* (2×1)-reconstructed Si0.5Ge0.5(100) with each dimer atom capped by a single H, Cl atom (in Cl5Si2; bonded to Si; one of 5 alike) of the adsorbed product of the step Si-H* + Si2Cl6 → Si-Si(SiCl3)Cl2* + HCl (SiCl3 = trichlorosilyl), at a coverage of 0.82/nm²: HSE06 ΔSCF on r2SCAN+rVV10 geometries (remark: not checked against measurements; one random arrangement of the alloy; the product may have lower forms) ΔBE(Cl 2p3/2) vs. Cl bonded to Si in Si2Cl6(g) -1.56 eV